Simulation summary

LaPdH3 (space group Pm-3m) by r2SCAN meta-GGA → net magnetization 0.00 μB per atom
triclinic Cs11 In1 Nb4 S12 Te4 (space group P1, no. 1) by r²SCAN+rVV10 → net magnetization 0.00 μB per atom
LuScO3 (space group Pnma) by r2SCAN meta-GGA → net magnetization 0.00 μB per atom
tetragonal Al1 La1 N2 (space group I4̄2d, no. 122) by r²SCAN+rVV10 → net magnetization 0.00 μB per atom
orthorhombic Pd1 Pt1 Si2 (space group Pmn2₁, no. 31) by r2SCAN meta-GGA → net magnetization 0.00 μB per atom
cubic Mo1 Sc1 W2 (space group F4̄3m, no. 216) by r2SCAN meta-GGA → net magnetization 0.00 μB per atom
monoclinic Ag1 Co1 Te4 (space group P2₁/c, no. 14) by r²SCAN+rVV10 → net magnetization 0.07 μB per atom
tetragonal Hf1 Li2 O4 V1 (space group I4̄m2, no. 119) by r²SCAN+U → net magnetization 0.00 μB per atom
RuGe2 (space group C2/m) by r2SCAN meta-GGA → net magnetization 0.00 μB per atom
orthorhombic Ge7 Hf6 Se7 (space group Cmc2₁, no. 36) by r²SCAN+rVV10 → net magnetization 0.00 μB per atom
Pr2Ni15 (space group R-3m) by r2SCAN meta-GGA (remark: 4f moments left out) → net magnetization 0.40 μB per atom
tetragonal Ca1 Ni9 O10 (space group P4/mmm, no. 123) by r²SCAN+U+rVV10 → net magnetization 0.00 μB per atom
V9Hg2B16 (space group P-3m1) by r2SCAN meta-GGA → net magnetization 0.00 μB per atom
tetragonal H1 Hf4 N4 Ta1 (space group I4/m, no. 87) by GGA-PBEsol → net magnetization 0.00 μB per atom
CsScRu(CN)6 (space group F-43m) by r2SCAN meta-GGA → net magnetization 0.00 μB per atom
BaSr3Ga2Nb2O12 (space group P42/mcm) by r2SCAN meta-GGA → net magnetization 0.00 μB per atom